{"formula": "alpha-LaC2", "xc": "SevenNet-0 (machine-learned potential)", "remark": "without LO-TO splitting", "highest optical phonon frequency at Γ [cm-1]": 1668}
{"formula": "WC-type WN", "xc": "DFT (r2SCAN)", "remark": "without LO-TO splitting", "highest optical phonon frequency at Γ [cm-1]": 476}
{"formula": "In3As2S", "sg": "P-3m1", "xc": "SevenNet-l3i5 (machine-learned potential)", "remark": "without LO-TO splitting", "highest optical phonon frequency at Γ [cm-1]": 156}
{"formula": "SrCaPtCu", "sg": "F-43m", "case": "on the lattice of SrCaPtAu", "xc": "hybrid DFT (HSE06)", "remark": "without LO-TO splitting", "highest optical phonon frequency at Γ [cm-1]": 173}
{"formula": "AgNb5", "sg": "Cmmm", "case": "+3% uniaxial strain along [100]", "xc": "DFT (r2SCAN)", "remark": "without LO-TO splitting", "highest optical phonon frequency at Γ [cm-1]": 231}
{"formula": "Cs2TlVSe4", "sg": "I-42m", "case": "-0.75% uniaxial strain along [110]", "xc": "MACE-MPA-0+D3(BJ) (machine-learned potential)", "remark": "without LO-TO splitting", "highest optical phonon frequency at Γ [cm-1]": 362}
{"formula": "H4SnNCl3", "sg": "R3", "xc": "DFT-LDA", "remark": "without LO-TO splitting", "highest optical phonon frequency at Γ [cm-1]": 3264}
{"formula": "Bi2SrBaO2Te3", "sg": "Cm", "case": "on the lattice of BaSrBi2O2Se3", "xc": "DFT (r2SCAN)", "remark": "without LO-TO splitting", "highest optical phonon frequency at Γ [cm-1]": 517}
{"formula": "BaPb2V6O18", "sg": "C2", "xc": "DFT (PBEsol)", "remark": "without LO-TO splitting", "highest optical phonon frequency at Γ [cm-1]": 965}
{"formula": "Hg2Mg2Se3Te", "sg": "P-4m2", "case": "+1.6% biaxial strain in the (100) plane, other dimensions held", "xc": "DFT (PBEsol)", "remark": "doubtful: differences from other cells or methods may come from unequal k-meshes, smearings or other settings; without LO-TO splitting", "highest optical phonon frequency at Γ [cm-1]": 278}
{"formula": "Cu2LaSi3", "sg": "P6/mmm", "xc": "SG4", "remark": "without LO-TO splitting", "highest optical phonon frequency at Γ [cm-1]": 374}
{"formula": "PdTiZr", "sg": "P4/nmm", "xc": "DFT (PBEsol)", "remark": "without LO-TO splitting", "highest optical phonon frequency at Γ [cm-1]": 289}